Simulation summary

r²SCAN run on TiNbRu2 [Cmmm], (131) surface finished: surface energy σ = 2.55 J/m^2
r2SCAN+U run on AlBe4CuO6 [R-3m] finished: average volume per atom = 7.8 Å3/atom
r²SCAN run on (001) V3B8 surface [C2/m] finished: surface energy σ = 2.61 J/m^2
r²SCAN run on (10-2) HgMgSb2 surface [P2_1/c] (remark: perhaps lowered by a distortion) finished: surface energy σ = 0.39 J/m^2
r2SCAN, quasi-harmonic to first order run on ZrSn2O6 [P42/mnm] finished: mean linear thermal expansion coefficient at 300 K from r2SCAN = 3.1 ×10⁻⁶ K⁻¹, linear thermal expansivity α averaged from 300 K to 1000 K using the r2SCAN meta-GGA = 4.3 ×10⁻⁶ K⁻¹, r2SCAN Grüneisen parameter γ at 300 K = 0.73, r2SCAN thermal pressure coefficient at 300 K = 1.84 MPa/K
r²SCAN run on Si2B7P7 [R3m], (10-11) surface (remark: may be polar) finished: surface energy σ = 1.90 J/m^2
r²SCAN run on (001) PtPdSe2 surface [Pmmm] finished: electron work function = 5.06 eV
HSEsol run on WTiYO5N [Pna2_1] finished: magnetization M = 0.00 Bohr magnetons per atom
r²SCAN run on magnetite (Fe3O4) [Fd-3m] finished: formation enthalpy = -1.64 eV/atom; vs experimental value: formation enthalpy -1118 kJ/mol, or -1.655 eV/atom (cubic)
linear response in r2SCAN run on Pb2Tm5Ge2 [Cmce] finished: λ_ep (r2SCAN) = 0.33
r2SCAN+rVV10 run on Zr7ScN8 [P-6m2] finished: average volume per atom = 11.9 Å3/atom
r²SCAN run on SnSi4N6 [P21/m] finished: magnetization M = 0.00 Bohr magnetons per atom
r²SCAN run on CrSi12As6 [R-3], (0001) surface finished: surface energy σ = 0.37 J/m^2
r²SCAN run on ThLiSb2 [P4/nmm] finished: transport spin polarization (negative if minority spins dominate) = 0.00 %, minimum directional plasma frequency = 1.60 eV, maximum plasma frequency (r2SCAN) = 3.95 eV, ρ × λ = 30.1 10⁻¹⁶ Ω m², resistivity–mean free path product along the most favorable axis = 22.2 10⁻¹⁶ Ω m², ρλ along the worst axis = 102.0 10⁻¹⁶ Ω m²
r²SCAN run on CdAu6Y2 [Fmmm] finished: magnetization M = 0.00 Bohr magnetons per atom
r2SCAN+rVV10 run on CdHgAsP3 [C2] finished: K_0 = 46 GPa